At the SevenNet-0 (machine-learned potential) level, Zr2NbN3 (I4/mmm) (+1.5% uniaxial strain along [001], other dimensions held) shows an energy difference ΔE with respect to the unstrained lattice of 4.073 meV per atom and a uniaxial stress (+ tensile, − compressive) of 7.059 GPa. According to LDA, Zr2Se3Te (No. 8) (-0.5% equibiaxial strain in (100)) has an energy difference ΔE with respect to the unstrained lattice of 0.511 meV per atom and an avg. in-plane stress (+ = tension) of -0.593 GPa. At the PET-OMat-S (machine-learned potential) level, HfWTi2O8 (No. 65) (ε_[100] = -2%, uniaxial) shows an energy difference ΔE with respect to the unstrained lattice of 6.248 meV per atom and a uniaxial stress (+ tensile, − compressive) of -8.782 GPa. According to PBEsol, CuGa5Se8 (No. 111) (-3.6% [110] uniaxial strain, lateral dimensions fixed) has an energy difference ΔE with respect to the unstrained lattice of 9.963 meV per atom and a uniaxial stress (+ tensile, − compressive) of -3.904 GPa. According to LAK, InAlPSb (No. 25) (shear strain of +3% between the [010] and [100] directions) has an energy difference ΔE with respect to the unstrained lattice of 1.736 meV per atom and a shearing stress of 0.668 GPa. At the MACE-MPA-0 (machine-learned potential) level, MgNd2Cu2 (No. 127) (-1.6% equibiaxial strain in (001)) shows an energy difference ΔE with respect to the unstrained lattice of 1.933 meV per atom and an avg. in-plane stress (+ = tension) of -0.787 GPa. According to SevenNet-l3i5 (machine-learned potential), NaLiFe2F6 (Amm2) (+1% uniaxial strain along [100], other dimensions held) (remark: doubtful: it relaxed to a cell whose proportions differ from the given one's by over 8%) has an energy difference ΔE with respect to the unstrained lattice of 0.328 meV per atom and a uniaxial stress (+ tensile, − compressive) of 0.862 GPa. At the PBEsol level, KLaHf2O6 (No. 121) (ε_[001] = +3%, uniaxial) shows an energy difference ΔE with respect to the unstrained lattice of 9.921 meV per atom and a uniaxial stress (+ tensile, − compressive) of 7.519 GPa. At the PBE level, Si3Ge3N8 (No. 6) ((001) biaxial strain, ε∥ = +2.4%, ε⊥ = 0) (remark: doubtful) shows an energy difference ΔE with respect to the unstrained lattice of 18.66 meV per atom. According to EAM (force field), Pd4Au3Ag (No. 12) (+1.5% equibiaxial strain in (100)) has an energy difference ΔE with respect to the unstrained lattice of 2.883 meV per atom and an avg. in-plane stress (+ = tension) of 1.883 GPa. At the PET-OMAD-S (machine-learned potential) level, In2Al3P3As2 (R3m) (+0.8% biaxial strain in the (0001) plane) shows an energy difference ΔE with respect to the unstrained lattice of 1.353 meV per atom and an avg. in-plane stress (+ = tension) of 1.148 GPa. At the r2SCAN level, InScO3 (No. 156) (+2.4% equibiaxial strain in (11-20)) shows an energy difference ΔE with respect to the unstrained lattice of 7.995 meV per atom and an avg. in-plane stress (+ = tension) of 4.712 GPa. According to PET-OMat-S (machine-learned potential), FeSi-type MnSi (-1.5% equibiaxial strain in (001)) has an energy difference ΔE with respect to the unstrained lattice of 5.927 meV per atom and an avg. in-plane stress (+ = tension) of -5.642 GPa. At the r2SCAN level, CsRbPdIBr5 (Imm2) (+4.5% shear strain between [010] and [100]) shows an energy difference ΔE with respect to the unstrained lattice of 1.376 meV per atom and a shearing stress of 0.279 GPa. According to LAK, Zn5S3SeTe (No. 44) ((001) biaxial strain, ε∥ = -1.5%, ε⊥ = 0) has an energy difference ΔE with respect to the unstrained lattice of 5.397 meV per atom and an avg. in-plane stress (+ = tension) of -2.400 GPa. At the PET-OMAD-S (machine-learned potential) level, a sheet of GeSe (+2% biaxial strain in its plane) shows an energy difference ΔE with respect to the unstrained lattice of 6.033 meV per atom and a mean in-plane stress (σxx + σyy)/2 (negative in compression) of 1.123 N/m. According to PBEsol, wurtzite MgTe (P63mc) (+1% biaxial strain in the (0001) plane) has an energy difference ΔE with respect to the unstrained lattice of 1.325 meV per atom and an avg. in-plane stress (+ = tension) of 0.589 GPa. At the rigid-ion Morse (force field) level, Mg3Mn4O7 (No. 71) (-1.2% equibiaxial strain in (100)) shows an energy difference ΔE with respect to the unstrained lattice of 2.700 meV per atom and an avg. in-plane stress (+ = tension) of -3.543 GPa. According to PBE, Pb3Sn2S2Se3 (R3m) (+1.5% biaxial strain in the (001) plane) has an energy difference ΔE with respect to the unstrained lattice of 1.091 meV per atom and an avg. in-plane stress (+ = tension) of 0.547 GPa. According to CHGNet 0.3.0 (machine-learned potential), NiCu3 (R-3m) (+2% biaxial strain in the (0001) plane) has an energy difference ΔE with respect to the unstrained lattice of 7.171 meV per atom and an avg. in-plane stress (+ = tension) of 4.691 GPa. According to PBE, Hf2CSi (R-3m) (-1% biaxial strain in the (0001) plane) has an energy difference ΔE with respect to the unstrained lattice of 2.516 meV per atom and an avg. in-plane stress (+ = tension) of -2.567 GPa. According to MACE-MPA-0 (machine-learned potential), a 2D sheet of VNbS4 (uniaxial strain εxx = +2%, x ∥ shortest lattice vector) has an energy difference ΔE with respect to the unstrained lattice of 3.588 meV per atom and a uniaxial membrane stress (negative in compression) of 1.851 N/m. According to PBE+D3, alpha-LiFeO2-type LiInO2 (-3.6% equibiaxial strain in (001)) has an energy difference ΔE with respect to the unstrained lattice of 21.50 meV per atom and an avg. in-plane stress (+ = tension) of -7.979 GPa. At the LDA level, In2Ga2Sb3P (No. 160) (+4.5% [11-20] uniaxial strain, lateral dimensions fixed) (remark: doubtful: it includes the strain energy of another functional's geometry) shows an energy difference ΔE with respect to the unstrained lattice of 37.30 meV per atom. At the MACE-MPA-0 (machine-learned potential) level, YNbO4 (No. 14) ((001) biaxial strain, ε∥ = +2.4%, ε⊥ = 0) shows an energy difference ΔE with respect to the unstrained lattice of 17.20 meV per atom and an avg. in-plane stress (+ = tension) of 7.981 GPa. At the PBEsol level, Mg2Cd2HgS5 (R3m) (-2.25% uniaxial strain along [0001], other dimensions held) shows an energy difference ΔE with respect to the unstrained lattice of 3.647 meV per atom and a uniaxial stress (+ tensile, − compressive) of -2.107 GPa. At the PET-OMAD-S (machine-learned potential) level, ThCr2Si2-type LaPd2As2 (-2% equibiaxial strain in (001)) shows an energy difference ΔE with respect to the unstrained lattice of 5.606 meV per atom and an avg. in-plane stress (+ = tension) of -2.392 GPa. According to PBEsol, a 2D sheet of ZrTiTe4 (biaxial in-plane strain ε = +1.2%) has an energy difference ΔE with respect to the unstrained lattice of 2.418 meV per atom and a mean in-plane stress (σxx + σyy)/2 (negative in compression) of 0.697 N/m. At the MACE-MPA-0 (machine-learned potential) level, Ga2AsSb (No. 25) (-1.2% equibiaxial strain in (100)) shows an energy difference ΔE with respect to the unstrained lattice of 2.596 meV per atom and an avg. in-plane stress (+ = tension) of -1.311 GPa. At the LDA level, Y2Sc3AlN6 (No. 156) (+0.5% equibiaxial strain in (0001)) shows an energy difference ΔE with respect to the unstrained lattice of 0.757 meV per atom and an avg. in-plane stress (+ = tension) of 2.289 GPa. At the PET-OMAD-S (machine-learned potential) level, Cd2ZnN2 (I4/mmm) (-0.75% uniaxial strain along [110]) shows an energy difference ΔE with respect to the unstrained lattice of 0.213 meV per atom and a uniaxial stress (+ tensile, − compressive) of -0.651 GPa. According to PBE, In2GeSiO7 (No. 8) (+3.6% equibiaxial strain in (001)) has an energy difference ΔE with respect to the unstrained lattice of 16.13 meV per atom and an avg. in-plane stress (+ = tension) of 5.692 GPa.